Calculated properties

| compound | space group | system | functional | remark | surface energy [J/m²] |
|---|---|---|---|---|---|
| MgP4Si2Zn | I-4, No. 82 | (110)-oriented surface | r²SCAN | - | 0.91 |
| Au2Mg3Zn | Cmmm, No. 65 | (010)-oriented surface | r²SCAN | - | 0.88 |
| LuMgCrS4 | Imma | (110) surface | r²SCAN | may be polar | 0.77 |
| CdClSbSe2 | C2/m, No. 12 | (20-1)-oriented surface | r2SCAN+rVV10 | perhaps lowered by a distortion | 0.36 |